Computed values

Calculations on Pd on the Al site (PdAl) in alpha-Al₂O₃ (charge -1, spin 1, about C3 symmetry, nucleus: Al with 6 O at 1.79 to 2.01 Å, 3.22 Å from the atom with the most spin, mean of 3 alike) with HSE06 yield a ²⁷Al nuclear quadrupole coupling constant (NQCC) of -5.00 MHz, an EFG asymmetry (V_xx − V_yy)/V_zz of 0.59 and a Voronoi spin population of the atom of 0.001 electrons.

Calculations on the Y–Zn complex (YAl–ZnAl) in AlN (charge +1, spin 1, about C1 symmetry, nucleus: Al with 4 N at 1.87 to 1.91 Å, 4.61 Å from the atom with the most spin) with DD-PBE0 on HSE06 geometries yield a ²⁷Al nuclear quadrupole coupling constant (NQCC) of 5.09 MHz and a Voronoi spin population of the atom of -0.003 electrons.

With PBEsol on HSE06 geometries, we obtain for Al on Zr's site next to W on Hf's site in HfZrO4 (space group Pc) (polar orthorhombic phase, Hf and Zr in alternate (001) planes, charge +2, spin 1/2, about C1 symmetry, nucleus: Al with 6 O at 1.92 to 1.99 Å, part of the defect, 1.93 Å from the atom with the most spin) a ²⁷Al nuclear quadrupole coupling constant (NQCC) of 3.40 MHz and a Voronoi spin population of the atom of -0.007 electrons.

With r²SCAN on HSE06 geometries, we obtain for Al on Zr's site next to N on O's site in monoclinic ZrO2 (space group P21/c) (charge +3, spin 1/2, on the O site with 3 Zr at a mean 2.09 Å, about C1 symmetry, nucleus: Al with 4 O at 1.81 to 1.89 Å and 1 N at 1.92 Å, part of the defect, 1.92 Å from the atom with the most spin) a ²⁷Al nuclear quadrupole coupling constant (NQCC) of 10.6 MHz and a Voronoi spin population of the atom of 0.010 electrons.